{"compound": "bare Cu(111)", "system": "O atom (in C4CoO4; bonded to C; O-C 1.14 Å; one of 2 alike) of reacted Co2(CO)8 (split into 2 × C4CoO4 (on Cu)), coverage 1.14 per nm²", "method": "r2SCAN on r2SCAN+rVV10 geometries", "remark": "other products may be lower", "ground-state Bader charge of O [e]": -1.11}
{"compound": "bare, unpassivated (1̄11) surface of the monoclinic polymorph of HfO₂", "system": "surface O atom (bonded to 2 Hf, and to Si of the adsorbate; level with the adsorbate-free surface's top heavy atom) beside intact adsorbed Si2H6, 0.76 nm⁻² coverage", "method": "r2SCAN on r2SCAN+rVV10 geometries", "remark": "at best metastable, as a reacted form is lower", "ground-state Bader charge of O [e]": -1.45, "net Bader charge of the core-ionized oxygen atom, core-hole charge included [e]": -0.87}
{"compound": "rhombohedral perovskite lanthanum aluminate", "system": "N_O–Hf_Al center, charge state 0", "method": "r2SCAN meta-GGA", "avg. Bader charge (2 O sites, 3.4 Å from defect center) [e]": -1.55, "avg. Bader charge (2 O sites, 3.5 Å from defect center) [e]": -1.55, "Bader effective charge of an individual Al atom at a distance of 4.9 Å from the defect center [e]": 2.52, "Bader effective charge of an individual La atom at a distance of 5.4 Å from the defect center [e]": 2.15}
{"compound": "pristine Pt(111)", "system": "O atom (bonded to H and C) of intact adsorbed acetic acid, 0.94 nm⁻² coverage", "method": "r2SCAN on r2SCAN+rVV10 geometries", "ground-state Bader charge of O [e]": -1.23, "net Bader charge of the core-ionized oxygen atom, core-hole charge included [e]": -0.79, "adsorbate Bader electron gain in the core-hole state (overstates charge transfer)": 0.48}